We ran rev-vdW-DF2 on a two-dimensional (2D) nanosheet of orthorhombic germanium(II) sulfide in Pnma, No. 62 (1 layer) and found that its avg. NN distance r_NN is 2.415 Å, its vertical distance between the top and bottom atoms is 2.577 Å, its unit cell dimension a is 3.677 Å and its lattice parameter b is 4.319 Å. When the SnAl2(11-20) surface in P6222, No. 180 (11.2 Å film) is calculated with DFT (PBEsol), the avg. NN distance r_NN is 2.839 Å, the separation of the film's two opposite outermost atomic planes is 10.51 Å and the minimum interatomic distance is 2.770 Å. We ran DFT (PBE) on the ordered Hf0.5Zr0.5O2(0 0 1) surface in P21/c, No. 14 (8.1 Å film) and found that its avg. NN distance r_NN is 2.026 Å, its separation of the film's two opposite outermost atomic planes is 6.908 Å and its minimum interatomic distance is 1.964 Å. We ran DFT (PBEsol) on the Ba2SrSi6(0 1 0) surface in C2/m, No. 12 (6.0 Å film) and found that its avg. NN distance r_NN is 2.723 Å, its separation of the film's two opposite outermost atomic planes is 4.738 Å and its minimum interatomic distance is 2.359 Å. We ran DFT (PBE) on the (110) surface of β-Y2Si2O7 in C2/m (16.3 Å film) and found that its avg. NN distance r_NN is 1.751 Å, its separation of the film's two opposite outermost atomic planes is 15.13 Å and its minimum interatomic distance is 1.628 Å. We ran DFT (PBEsol) on the L21 FeCo2Si(1 1 0) surface (5.9 Å film) and found that its avg. NN distance r_NN is 2.365 Å, its separation of the film's two opposite outermost atomic planes is 4.046 Å and its minimum interatomic distance is 2.317 Å. We ran DFT (PBE) on the (11-20) surface of PtSeTe in P3m1 (9.8 Å film) and found that its avg. NN distance r_NN is 2.530 Å, its separation of the film's two opposite outermost atomic planes is 8.054 Å and its minimum interatomic distance is 2.435 Å. We ran DFT (PBE) on the (11-20) surface of WC-type MoN in P-6m2 (8.6 Å film) and found that its avg. NN distance r_NN is 2.123 Å, its separation of the film's two opposite outermost atomic planes is 7.058 Å and its minimum interatomic distance is 2.081 Å. When the ordered TiSi0.5Ge0.5(1 0 0) surface in C2/m, No. 12 (6.6 Å film) is calculated with DFT (PBE), the avg. NN distance r_NN is 2.634 Å, the separation of the film's two opposite outermost atomic planes is 4.587 Å and the minimum interatomic distance is 2.614 Å. When the ordered Al0.5In0.5N(1 1 0) surface in P4/mmm, No. 123 (6.6 Å film) is calculated with DFT (PBEsol), the avg. NN distance r_NN is 2.091 Å, the separation of the film's two opposite outermost atomic planes is 4.640 Å and the minimum interatomic distance is 1.960 Å. When the ordered Mg0.6Zn0.4O(1 0 0) surface in C2/m, No. 12 (8.7 Å film) is calculated with DFT (PBE), the avg. NN distance r_NN is 1.998 Å, the separation of the film's two opposite outermost atomic planes is 7.814 Å and the minimum interatomic distance is 1.877 Å. When the δ′-dititanium nitride(1 0 0) surface in I41/amd, No. 141 (10.3 Å film) is calculated with DFT (PBEsol), the avg. NN distance r_NN is 2.022 Å, the separation of the film's two opposite outermost atomic planes is 8.422 Å and the minimum interatomic distance is 1.993 Å.